Q: What does DFT (PBEsol) give for a tin-for-silicon substitution (Sn_Si) in YIr2Si2 (space group I4/mmm) (1/10 substitution)?
A: The mean density of states in a window of roughly ±0.4 eV centred on E_F is 0.331 states/eV per atom.

Task: estimate the HSE06@PBE result for the (100) tetragonal ZrO2 surface (5.4 Å slab).
Answer: E_vac − E_CBM 1.63 eV
In the lab, ZrO2 (phase not stated) shows an electron affinity of 2.4 eV.

Q: What does HSE06@PBE give for a freestanding sheet of AlSe (space group C2/m) (2 ML)?
A: The theoretical lowest direct band-gap energy E_dir is 3.102 eV.

Q: What does GLLB-SC give for the (110) chalcopyrite CuGaS2 surface (space group I-42d) (7.6 Å slab)?
A: The theoretical E_g is 2.73 eV.
Measurements on bulk CuGaS2 (chalcopyrite, I-42d) find a band gap of 2.4 eV (300 K).

Task: estimate the DFT (PBEsol) result for a freestanding sheet of alpha-SnO (space group P4/nmm) (2 ML).
Answer: ionization potential 4.59 eV
Measurements on SnO (P4/nmm) find an ionisation energy of 4.65 eV (film, p-type, measured in air, photoelectron spectroscopy in air).

Task: estimate the PET-MAD-S 1.6 (machine-learned potential) result for a neutral carbon vacancy (V_C) (next to 3 Hf and 3 Ti) in Ti3Hf2C2N3 (space group R3m) (40-atom supercell, referenced to the pure elements).
Answer: formation energy E_f 1.64 eV

Task: estimate the DFT (LDA) result for the (010) surface of orthorhombic NiGe (space group Pnma) (7.0 Å film).
Answer: E_surf 1.90 J/m²

Q: What does DFT (PBE) give for the (001) C54 TiSi2 surface (space group Fddd) (6.3 Å slab)?
A: The E_vac − E_F is 3.83 eV.
When TiSi2 (Fddd) is measured, the work function is 4 eV.

Q: What does r2SCAN+D3(BJ) give for neutral antisite mercury on the selenium sublattice (Hg_Se) in ordered HgS0.5Se0.5 (space group P3m1) (biaxially strained by -3% in the (0001) plane, supercell of 36 atoms, pure-element chemical potentials) (remark: doubtful: it includes the strain energy of another functional's geometry)?
A: The formation energy E_f is 1.67 eV.

Task: estimate the hybrid DFT (HSE06) result for a silicon-for-gallium substitution (Si_Ga) (next to 1 As and 3 P) in CuPt-ordered GaP0.5As0.5 (dopant: Si, 25%) (remark: doubtful).
Answer: total spin moment per cell 0.250 Bohr magnetons and largest single-site spin moment (m_max) 0.058 Bohr magnetons

Q: What does optB88-vdW give for Ta3Nb3C2N (space group P3)?
A: The mean density of states in a window of roughly ±0.4 eV centred on E_F is 0.368 states/eV per atom.

Task: estimate the revTPSS result for a freestanding sheet of 2H-SnS2 (space group P-3m1) (3 ML).
Answer: E_vac − E_CBM 5.15 eV
Experiment gives SnS2 (P-3m1) an electron affinity of 4.2 eV.

Q: What does DFT (LDA) give for NbWSe4 (space group P-3m1)?
A: The mean density of states in a window of roughly ±0.4 eV centred on E_F is 0.386 states/eV per atom.

Q: What does BLYP give for the (10-10) surface of ZrAlN2 (space group P-3m1) (7.8 Å film)?
A: The E_vac − E_F is 3.58 eV.

Task: estimate the MACE-MPA-0 (machine-learned potential) result for a neutral aluminum vacancy (V_Al) (next to 1 As and 3 Sb) in Al4PAsSb2 (space group R3m) (32-atom supercell, referenced to the pure elements).
Answer: formation energy E_f 1.74 eV

Task: estimate the PBE+U result for Ag2FeNi3O8 (space group R-3m).
Answer: largest single-site spin moment (m_max) 3.892 Bohr magnetons